DFT results

Calculations on the C–Ga complex (C$_{\mathrm{O}}$–Ga$_{\mathrm{Zr}}$) in monoclinic zirconium dioxide (charge +2, spin 1/2, on the O site with 3 Zr at a mean 2.09 Å, about C1 symmetry, nucleus: Zr with 6 O at 2.02 to 2.28 Å and 1 C at 2.68 Å, 2.68 Å from the atom with the most spin) with PBEsol on HSE06 geometries yield a quadrupolar coupling constant of ⁹¹Zr of -58.0 MHz and a net unpaired spin inside the atomic Voronoi polyhedron of 0.159 electrons.
With hybrid DFT (HSE06), we obtain for the Sc–Sr complex (Sc$_{\mathrm{Hf}}$–Sr$_{\mathrm{Hf}}$) in HZO (Pc) (polar orthorhombic phase, Hf and Zr in alternate (001) planes, charge 0, spin 1/2, about C1 symmetry, nucleus: Zr with 7 O at 2.02 to 2.32 Å, 2.12 Å from the atom with the most spin) (remark: a lower, rearranged state exists) a quadrupolar coupling constant of ⁹¹Zr of -23.3 MHz, an EFG asymmetry (V$_{xx}$ − V$_{yy}$)/V$_{zz}$ of 0.15, a net unpaired spin inside the atomic Voronoi polyhedron of -0.013 electrons, a s-projected spin magnetization within the atom's PAW sphere of -0.003 electrons and an integrated d spin density inside the atomic PAW sphere of -0.010 electrons.